First-principles data

CrSeF (I4/m) / PBE / computed least direct gap 0.99 eV
Ca3Ni5Ga (P-1, no. 2) / r²SCAN / formation energy -0.23 eV/atom